Calculated properties

| Formula | System | Functional | Remark | Result |
|---|---|---|---|---|
| the reaction SiH3N(CH3)2* → N(CH3)2* + SiH3* on Si-terminated CoSi2(111) precovered with 3.4 (EtCp) per nm² | 1.49 nm² cell | r²SCAN+rVV10//rev-vdW-DF2 | the same calculation in rev-vdW-DF2 missed its lab check on clean surfaces' barriers; the layer has a lower arrangement that the search missed | ETS − EIS, with the adsorbed reactant as initial state 1.45 eV; saddle-point energy with respect to the gaseous reactant 1.03 eV |
| a-In–Ga–Zn–O with cation ratio In:Ga:Zn = 3:2:1 | Ga atom (with a share of the trapped electrons; neighbours O at 1.88, 1.89 and 1.98 Å; nearest metal Ga at 2.54 Å; 4.27 Å from the defect) at an O vacancy holding one H (charge -1; as H on metal; the missing O was bonded to 2 In and 2 Ga; nearest metals Ga at 1.7 Å, Ga at 1.9 Å, In at 2.9 Å, In at 3.4 Å and In at 3.4 Å) | HSE06 ΔSCF on r²SCAN geometries | not checked against measurements; a learned potential made the glass; it may ionize in a larger cell; metals trap two of the electrons, and in HSE06 such forms are almost never as stable as charge +1; includes a lasting rearrangement of the glass; without the cell's charged background, about 0.2 eV higher per unit of positive charge | Ga 2p binding energy relative to the average for gallium in the defect-free film -0.66 eV |
| α-cristobalite SiO2(101) with 4.9 Q3 silanols (single Si-OH) per nm² | reaction O-Co(C5H5)* + iPrOH → O-Co(OiPr)* + CpH (co-reactant's ligand exchange; following O-H* + CoCp2 → O-Co(C5H5)* + CpH; the grafted Co is bonded to one O and one OH of the surface), 1.63 nm² slab cell | transition-state theory on ωB97M-V//r²SCAN+rVV10 | r2SCAN+rVV10 missed its lab check on barriers; a second program differs on some of this step's energies; the products lie above the transition state; the reference surface isn't in its lowest form; the reference surface relaxed to a lower form | common logarithm of the rate constant in s⁻¹ for the adsorbed reactant to cross the barrier at 100 °C -2.9; common logarithm of the rate constant in s⁻¹ for the adsorbed reactant to cross the barrier at 200 °C 0.2; common logarithm of the rate constant in s⁻¹ for the adsorbed reactant to cross the barrier at 300 °C 2.3; common logarithm of the rate constant in s⁻¹ for the adsorbed reactant to cross the barrier at 400 °C 3.7 |
| amorphous gallium-zinc oxide (1:1 Ga:Zn) | Ga atom (bonded to 4 O; 3.94 Å from the defect) at an O vacancy holding one H (charge +1; as H on metal; the missing O was bonded to 1 Ga and 3 Zn; nearest metals Zn at 1.9 Å, Zn at 1.9 Å, Ga at 2.0 Å, Zn at 2.4 Å and Zn at 3.7 Å) | DFT-r2SCAN | such values missed their lab check; a learned potential made the glass | ⁷¹Ga NMR quadrupolar coupling parameter C_Q -17.1 MHz; electric-field-gradient (EFG) asymmetry η 0.89 |
| gas-phase dissociative ionization e⁻ + Zr(NHMe)(NMe2)3 → Zr(NMe2)3⁺ + NHMe + 2 e⁻ | - | r²SCAN-D4//ωB97X-D3(BJ) | not checked against measurements | thermochemical onset at 0 K 8.87 eV |
| the reaction H2O2* → OOH* + H* on Co(0001) | - | rev-vdW-DF2 | this method missed its lab check; only an estimate, as no saddle converged; a reactant or product has no intact minimum; further bonds break past the saddle | ETS − EIS, with the adsorbed reactant as initial state 0.72 eV; saddle-point energy with respect to the gaseous reactant 0.15 eV |
| GaF3(01-12) at its fivefold site | reaction Ga* + 3 F* + 2 Hacnac(g) → Ga vacancy + GaF(acnac)2(g) + 2 HF(g) (acnac = 4-iminopent-2-en-2-olate) at a top Ga atom (originally bonded to 5 F), 2.01 nm² cell | r²SCAN+rVV10 | this method missed its lab check on which materials etch | overall ΔE per removed atom 3.54 eV |
| SiO2 on the polar faces of 4H-SiC | added Sb atom (bonded to 3 C at 2.14 to 2.19 Å; 0.3 Å into the 4H-SiC from the interface at the Si face (0001) of 4H-SiC) at a Si dangling bond (backed by three C) with Sb in place of the Si (charge 0; 0.3 Å into the 4H-SiC from the interface at the Si face (0001) of 4H-SiC) in a stack | r²SCAN ΔSCF on HSE06 geometries | atoms' shifts narrowly missed their lab check; one small model of the interface | difference of the Sb 3d binding energy from that of gaseous SbH3 (the solid's counted from the valence band maximum of 4H-SiC, and the gas's from the vacuum level) -8.11 eV |
| InGaZnO4 (amorphous, surface OH: 6.9 nm⁻²) | band of the O-H stretch of OH bonded to Ga (one mode per cell) at the reacting site after the step O-H* + O-ZnEt* → (O)2Zn* + C2H6 (earlier: ZnEt2 binds at O-H and loses Et as C2H6), lateral cell size 1.2 nm² | DFT-PBEsol | not checked against measurements; one small patch, and a learned potential made the glass; the product may have lower forms | surface-normal component of the infrared intensity per cell 3.4 km/mol |
| extra Sc atom in hydrogenated amorphous silicon carbide (SiC:H) with 42% H | EF at midgap | DD-PBE0 on r²SCAN geometries | not checked against measurements; the glass is a bond-switching model; no lower charge was tried; charge or spin leaves the guest in some cells | energetically favoured charge state 0.00 e |
| cubic yttrium(III) oxide | H-Ge pair (H_i–Ge_Y), charge +2, on the Y site with 6 O at 2.25 to 2.33 Å, atom: Y with 6 O at 2.22 to 2.42 Å and 1 H at 2.33 Å, 2.3 Å from the defect | PBEsol ΔSCF on r²SCAN geometries | such values missed their lab check, which had only other elements | Y 3d binding energy shift with respect to the corresponding site in the pristine bulk 0.67 eV; Y 3d BE shift referenced to the mean over Y sites in the pristine host 0.65 eV |
| C_O + H near the interface of amorphous HfO2 on amorphous InGaZnO4 | a-InGaZnO4 side of interface 1, d = 0.9 Å | DFT-HSE06 | one site in one model; one charge is only metastable; the glass itself may hold the carrier; includes a wider rearrangement of the stack; an unsure charge correction; this method missed its lab check | ε(+5/+4) − E_VBM, a-InGaZnO4 3.36 eV; ε(+5/+3) − E_VBM, a-InGaZnO4 2.80 eV; ε(+3/-1) − E_VBM, a-InGaZnO4 3.60 eV |